Calculated properties

KAc2OsSe6 (Fm-3m, No. 225); SevenNet-0 (machine-learned potential) (remark: without LO-TO splitting); ω_max(Γ) 302 cm⁻¹